Simulation summary

* C4Br4S3 (P-1), +1.5% biaxial strain in the (010) plane: mTASK (remark: doubtful) mh* (harmonic average over directions) 4.781 m_e
* C14N2H6SeS (P1), at 3 GPa: ωB97X theoretical VBM–CBM gap 6.61 eV